Within r2SCAN with half a core hole, an O atom (neighbours Ga at 1.84 Å (which has 4 O), Ga at 1.87 Å (4 O), Ga at 2.13 Å (6 O)) in amorphous mixed oxide of indium, gallium and zinc in the atomic proportions 1:4:1 (quenched structure 8, no defects, broadening of 1 eV, energy axis shifted so the ZnO peak matches experiment) (remark: such values missed their lab check; a learned potential made the glass) is found to have an O K-edge XAS peak position (5th of 5 peaks) of 544.6 eV. Within optB88-vdW//rev-vdW-DF2, the reaction CH3CH(CH2)CH3* → CH3C(CH2)CH3* + H* on Al-terminated NiAl(100) (remark: the same calculation in rev-vdW-DF2 missed its lab check; the barrier may be too low, as DFT didn't follow the whole path) is found to have a barrier height from the adsorbed reactant to the transition state of 0.73 eV.